PBE0-D3(BJ) on r²SCAN+rVV10 geometries run on HfSiO4 in the amorphous state, reaction Si-O + H2O → Si-OH + H-O of one molecule with one Si-O bond, one representative site: d(Si–O) = 1.61 Å, attacked Si neighbors 4 O, leaving O neighbors 1 Si + 2 Hf, ∠Si–O–X = 96°, 159° from this bond (remark: a learned potential made the glass) finished: theoretical supercell bandgap at the Γ point prior to insertion of the molecule = 6.72 eV, theoretical band gap Eg of the simulation cell (Γ point, pre-reactive complex) = 6.55 eV